{"compound": "a-Ta2O5 with an OH site density of 4.7 sites/nm²", "system": "reaction O-H* + HfCl4 → O-HfCl3* + HCl at a full inhibitor layer of ethanol (bound by EtOH + OH* → C2H5O* + H2O; 4.7 per nm²), less one molecule per cell,, in-plane cell area 1.27 nm², pressure of the gas 10 Pa", "method": "transition-state theory on optB88-vdW//r²SCAN+rVV10", "remark": "not checked against measurements; one patch of a glass that a learned potential made; the slab has a lower form; with estimated vibrations", "log10(r_net / s⁻¹) per site at 150 °C, competing reactions neglected": 4.2, "log10(r_net / s⁻¹) per site at 250 °C, competing reactions neglected": 4.1, "log10(r_net / s⁻¹) per site at 350 °C, competing reactions neglected": 4.1}
{"compound": "pristine W(110)", "system": "reaction HfCpCl3 → C5H4Cl3Hf* + H* (by C-H scission; HfCpCl3 = trichloro(cyclopentadienyl)hafnium) at a full inhibitor layer of acetic acid (bound by AcOH → C2H3O2* + ½ H2; 7.4 per nm²), less one molecule per cell,, in-plane cell area 1.48 nm², pressure of the gas 10 Pa", "method": "transition-state theory on r²SCAN+rVV10", "remark": "not checked against measurements; from a constrained structure, not a true saddle; the final products' energy is unknown; with estimated vibrations", "log10(r_net / s⁻¹) per site at 150 °C, competing reactions neglected": -41.7, "log10(r_net / s⁻¹) per site at 250 °C, competing reactions neglected": -34.1, "log10(r_net / s⁻¹) per site at 350 °C, competing reactions neglected": -28.9}
{"compound": "bare Mo(110)", "system": "reaction Mo(PhEt)2 → C16H19Mo* + H* (by C-H scission; Mo(PhEt)2 = bis(ethylbenzene)molybdenum) at a full inhibitor layer of pyridine (bound by pyridine → C5H4N* + ½ H2; 4.6 per nm²), less one molecule per cell,, 1.54 nm² cell, gas at 10 Pa", "method": "transition-state theory on rev-vdW-DF2//r²SCAN+rVV10", "remark": "not checked against measurements; a spectator ligand has slipped on or left its metal; a structure isn't fully relaxed; assumes that the H is carried off; with estimated vibrations", "log10(r_net / s⁻¹) per site at 150 °C, competing reactions neglected": -13.9, "log10(r_net / s⁻¹) per site at 250 °C, competing reactions neglected": -11.6, "log10(r_net / s⁻¹) per site at 350 °C, competing reactions neglected": -10.1}
{"compound": "pristine Ru(0001)", "system": "reaction Ru(dmpd)2 → C14H21Ru* + H* (by C-H scission; Ru(dmpd)2 = bis(2,4-dimethylpentadienyl)ruthenium) at a full inhibitor layer of acetic acid (bound by AcOH → C2H3O2* + ½ H2; 7.6 per nm²), in-plane cell area 1.57 nm², pressure of the gas 10 Pa", "method": "transition-state theory on optB88-vdW//r²SCAN+rVV10", "remark": "not checked against measurements; from a constrained structure, not a true saddle; the final products' energy is unknown; the inhibitors move aside, over an unknown barrier; with estimated vibrations", "log10(r_net / s⁻¹) per site at 150 °C, competing reactions neglected": -47.8, "log10(r_net / s⁻¹) per site at 250 °C, competing reactions neglected": -39.2, "log10(r_net / s⁻¹) per site at 350 °C, competing reactions neglected": -33.3}
{"compound": "amorphous SiO2 with 4.1 OH per nm²", "system": "reaction O-H* + AlMe2(OiPr) → O-AlMe(OiPr)* + CH4 (AlMe2(OiPr) = isopropoxodimethylaluminium) at a full inhibitor layer of (dimethylamino)trimethylsilane (bound by SiMe3(NMe2) + H* → SiC3H9* + C2H7N; 2.8 per nm²), 1.45 nm² cell, gas at 10 Pa", "method": "transition-state theory on r²SCAN+rVV10", "remark": "not checked against measurements; one patch of a glass that a learned potential made; the slab has a lower form; with estimated vibrations", "log10(r_net / s⁻¹) per site at 150 °C, competing reactions neglected": -6.6, "log10(r_net / s⁻¹) per site at 250 °C, competing reactions neglected": -6.1, "log10(r_net / s⁻¹) per site at 350 °C, competing reactions neglected": -5.8}
{"compound": "a-WO3 surface (4.1 OH nm⁻²) representing the native oxide of tungsten", "system": "reaction C4H9S* + H2O → BuSH + OH* at a full inhibitor layer of butanethiol (bound by BuSH + OH* → C4H9S* + H2O; 4.1 per nm²), in-plane cell area 1.46 nm², pressure of the gas 10 Pa", "method": "transition-state theory on optB88-vdW//r²SCAN+rVV10", "remark": "r2SCAN+rVV10 missed its lab check on layers' densities and losses; an approximate top, which may be no true saddle; one patch of a glass that a learned potential made; the loss may only thin the layer; with estimated vibrations", "log10(r_net / s⁻¹) per site at 150 °C, competing reactions neglected": -9.2, "log10(r_net / s⁻¹) per site at 250 °C, competing reactions neglected": -6.8, "log10(r_net / s⁻¹) per site at 350 °C, competing reactions neglected": -5.2, "log10(r_net / s⁻¹) per site at 450 °C, competing reactions neglected": -4.0}
{"compound": "a-Si3N4 with an areal density of 4.3 per nm² for NH2 and 4.3 per nm² for NH", "system": "reaction [C6H4N3]* + Hf(NMe2)4 → NMe2* + [C6H4N3]Hf(NMe2)3 (Hf(NMe2)4 = tetrakis(dimethylamido)hafnium) at a full inhibitor layer of benzotriazole (bound by benzotriazole + NH2* → C6H4N3* + NH3; 3.4 per nm²), in-plane cell area 1.16 nm², pressure of the gas 10 Pa", "method": "transition-state theory on rev-vdW-DF2//r²SCAN+rVV10", "remark": "not checked against measurements; from a constrained structure, not a true saddle; its edge-sharing tetrahedra may be unusually reactive; one patch of a glass that a learned potential made; the final products' energy is unknown; the slab has a lower form; with estimated vibrations", "log10(r_net / s⁻¹) per site at 150 °C, competing reactions neglected": -40.1, "log10(r_net / s⁻¹) per site at 250 °C, competing reactions neglected": -33.7, "log10(r_net / s⁻¹) per site at 350 °C, competing reactions neglected": -29.4}
{"compound": "Si(100)-(2×1):H with one H per dimer atom", "system": "reaction Si-H* + Hf(NEtMe)4 → Si-NEtMe* + HfH(NEtMe)3 (Hf(NEtMe)4 = tetrakis(ethylmethylamido)hafnium), in-plane cell area 1.18 nm², pressure of the gas 10 Pa", "method": "transition-state theory on ωB97M-V//r²SCAN+rVV10", "remark": "r2SCAN+rVV10 missed its lab check on sticking probabilities; a higher saddle may lie on the way; an unconfirmed saddle; crowded by its periodic images; from a constrained structure, not a true saddle; with estimated vibrations", "log10(r_net / s⁻¹) per site at 150 °C, competing reactions neglected": -6.6, "log10(r_net / s⁻¹) per site at 250 °C, competing reactions neglected": -6.3, "log10(r_net / s⁻¹) per site at 350 °C, competing reactions neglected": -6.0, "log10(r_net / s⁻¹) per site at 450 °C, competing reactions neglected": -5.8}
{"compound": "pristine Cu(111)", "system": "reaction RuO4 → RuO4* (between the inhibitors) at a full inhibitor layer of butanoic acid (bound by nPrCOOH → C4H7O2* + ½ H2; 6.1 per nm²), in-plane cell area 1.48 nm², pressure of the gas 10 Pa", "method": "transition-state theory on optB88-vdW//r²SCAN+rVV10", "remark": "not checked against measurements; from a constrained structure, not a true saddle; the adsorbed precursor is ionized, so this holds only at about one per cell; the inhibitors move aside, over an unknown barrier; the top may be a constrained point on the way into the layer; with estimated vibrations", "log10(r_net / s⁻¹) per site at 150 °C, competing reactions neglected": -13.6, "log10(r_net / s⁻¹) per site at 250 °C, competing reactions neglected": -10.9, "log10(r_net / s⁻¹) per site at 350 °C, competing reactions neglected": -9.0}
{"compound": "bare (100) face of TiN", "system": "reaction Ru(PhEt)(Et-chd) → Ru(PhEt)* + Et-chd* (Ru(PhEt)(Et-chd) = (1-ethyl-1,4-cyclohexadiene)(ethylbenzene)ruthenium) at a full inhibitor layer of ethanol (bound by EtOH → C2H5O* + ½ H2; 6.7 per nm²), less one molecule per cell,, in-plane cell area 1.78 nm², pressure of the gas 10 Pa", "method": "transition-state theory on r²SCAN+rVV10", "remark": "not checked against measurements; from a constrained structure, not a true saddle; its electronic state is in doubt; the final products' energy is unknown; with estimated vibrations", "log10(r_net / s⁻¹) per site at 150 °C, competing reactions neglected": -54.2, "log10(r_net / s⁻¹) per site at 250 °C, competing reactions neglected": -44.1, "log10(r_net / s⁻¹) per site at 350 °C, competing reactions neglected": -37.2}
{"compound": "pristine Pt(111)", "system": "reaction Ru(tmm)(CO)3 → Ru(tmm)(CO)2* + CO* (Ru(tmm)(CO)3 = tricarbonyl(trimethylenemethane)ruthenium) at a full inhibitor layer of (dimethylamino)trimethylsilane (bound by SiMe3(NMe2) → SiC5H14N* + ½ H2; 1.8 per nm²), less one molecule per cell,, in-plane cell area 1.67 nm², pressure of the gas 10 Pa", "method": "transition-state theory on rev-vdW-DF2//r²SCAN+rVV10", "remark": "not checked against measurements; the product can fall back, so it assumes a further step that takes 1 s; with estimated vibrations", "log10(r_net / s⁻¹) per site at 150 °C, competing reactions neglected": 0.7, "log10(r_net / s⁻¹) per site at 250 °C, competing reactions neglected": 0.9, "log10(r_net / s⁻¹) per site at 350 °C, competing reactions neglected": 1.0}
{"compound": "AlN(0001), with NH2 on three in four of the top Al atoms and NH3 on the rest, carrying the product of N-H* + RuO4 → N-RuO3(OH)*", "system": "reaction RuO3(OH)* + H2 → (RuO3(OH)·H2)* (with its H-H bond parted), in-plane cell area 1.00 nm², pressure of the gas 10 Pa", "method": "transition-state theory on HSE06-D3(BJ)//r²SCAN+rVV10", "remark": "not checked against measurements; a higher saddle may lie on the way; a structure isn't fully relaxed; the polar slab has an unscreened field; the reference surface relaxed to a lower form; the surface rearranged as it relaxed", "log10(r_net / s⁻¹) per site at 150 °C, competing reactions neglected": -1.9, "log10(r_net / s⁻¹) per site at 250 °C, competing reactions neglected": -1.1, "log10(r_net / s⁻¹) per site at 350 °C, competing reactions neglected": -0.5, "log10(r_net / s⁻¹) per site at 450 °C, competing reactions neglected": -0.1}
{"compound": "a-HfO2 with an OH site density of 6.7 sites/nm²", "system": "reaction O-[C3H9Si]* + HfCpCl3 → O-Hf(C5H5)Cl2* + [C3H9Si]Cl (HfCpCl3 = trichloro(cyclopentadienyl)hafnium) at a full inhibitor layer of (dimethylamino)trimethylsilane (bound by SiMe3(NMe2) + H* → SiC3H9* + C2H7N; 2.5 per nm²), less one molecule per cell,, in-plane cell area 1.19 nm², pressure of the gas 10 Pa", "method": "transition-state theory on HSE06-D3(BJ)//r²SCAN+rVV10", "remark": "not checked against measurements; one patch of a glass that a learned potential made; with estimated vibrations", "log10(r_net / s⁻¹) per site at 150 °C, competing reactions neglected": -15.4, "log10(r_net / s⁻¹) per site at 250 °C, competing reactions neglected": -11.0, "log10(r_net / s⁻¹) per site at 350 °C, competing reactions neglected": -9.7}
{"compound": "a-MoO3 surface (4.1 OH nm⁻²) representing the native oxide of molybdenum", "system": "reaction O-H* + butanal → O-(butanal·H)*, in-plane cell area 1.46 nm², pressure of the gas 10 Pa", "method": "transition-state theory on optB88-vdW//r²SCAN+rVV10", "remark": "r2SCAN+rVV10 missed its lab check on sticking probabilities; an upper limit; from a constrained structure, not a true saddle; one patch of a glass that a learned potential made; the product can fall back, so it assumes a further step that takes 1 s; with estimated vibrations", "log10(r_net / s⁻¹) per site at 150 °C, competing reactions neglected": -2.9, "log10(r_net / s⁻¹) per site at 250 °C, competing reactions neglected": -5.1, "log10(r_net / s⁻¹) per site at 350 °C, competing reactions neglected": -6.6, "log10(r_net / s⁻¹) per site at 450 °C, competing reactions neglected": -7.7}
{"compound": "pristine Ir(111)", "system": "reaction MoO2Cl2 → MoO2Cl* + Cl*, in-plane cell area 1.02 nm², pressure of the gas 10 Pa", "method": "transition-state theory on rev-vdW-DF2//r²SCAN+rVV10", "remark": "this method missed its lab check on sticking probabilities; a higher saddle may lie on the way; the adsorbed molecule has a nearly broken bond; the product can fall back, so it assumes a further step that takes 1 s", "log10(r_net / s⁻¹) per site at 150 °C, competing reactions neglected": 2.9, "log10(r_net / s⁻¹) per site at 250 °C, competing reactions neglected": 2.4, "log10(r_net / s⁻¹) per site at 350 °C, competing reactions neglected": 1.7, "log10(r_net / s⁻¹) per site at 450 °C, competing reactions neglected": -0.2}
{"compound": "a-Al2O3 with an OH site density of 7.2 sites/nm²", "system": "reaction O-H* + Si(nPr)Cl3 → O-Si(nPr)Cl2* + HCl (Si(nPr)Cl3 = trichloro(propyl)silane), in-plane cell area 1.11 nm², pressure of the gas 10 Pa", "method": "transition-state theory on ωB97M-V//r²SCAN+rVV10", "remark": "r2SCAN+rVV10 missed its lab check on sticking probabilities; includes a surface proton's move; one patch of a glass that a learned potential made; other bonds change too; the slab has a lower form", "log10(r_net / s⁻¹) per site at 150 °C, competing reactions neglected": 4.3, "log10(r_net / s⁻¹) per site at 250 °C, competing reactions neglected": 4.2, "log10(r_net / s⁻¹) per site at 350 °C, competing reactions neglected": 3.8, "log10(r_net / s⁻¹) per site at 450 °C, competing reactions neglected": 3.1}
{"compound": "amorphous Si2N2O surface model with NH2, OH and NH groups at respective areal densities of 1.7, 3.4 and 3.4 nm⁻²", "system": "reaction O-H* + RuO4 → O-RuO3(OH)*, in-plane cell area 1.18 nm², pressure of the gas 10 Pa", "method": "transition-state theory on optB88-vdW//r²SCAN+rVV10", "remark": "r2SCAN+rVV10 missed its lab check on sticking probabilities; an electron probably moves on adsorption; its edge-sharing tetrahedra may be unusually reactive; one patch of a glass that a learned potential made; the product can fall back, so it assumes a further step that takes 1 s; the slab has a lower form", "log10(r_net / s⁻¹) per site at 150 °C, competing reactions neglected": -15.0, "log10(r_net / s⁻¹) per site at 250 °C, competing reactions neglected": -14.6, "log10(r_net / s⁻¹) per site at 350 °C, competing reactions neglected": -14.4, "log10(r_net / s⁻¹) per site at 450 °C, competing reactions neglected": -14.2}
{"compound": "OH-terminated wz-CoO(0001), 5.7 bridge-bonded OH per nm², a model for cobalt's native oxide", "system": "reaction O-H* + Ru(EtCp)2 → O-Ru(EtCp)* + EtCpH (Ru(EtCp)2 = bis(ethylcyclopentadienyl)ruthenium) at a full inhibitor layer of aniline (bound by aniline + OH* → C6H6N* + H2O; 3.6 per nm²), in-plane cell area 1.40 nm², pressure of the gas 10 Pa", "method": "transition-state theory on rev-vdW-DF2//r²SCAN+rVV10", "remark": "not checked against measurements; a higher saddle may lie on the way; an unconfirmed saddle; other bonds change too; this method nearly closes the oxide's gap; with estimated vibrations", "log10(r_net / s⁻¹) per site at 150 °C, competing reactions neglected": -29.6, "log10(r_net / s⁻¹) per site at 250 °C, competing reactions neglected": -24.1, "log10(r_net / s⁻¹) per site at 350 °C, competing reactions neglected": -20.4}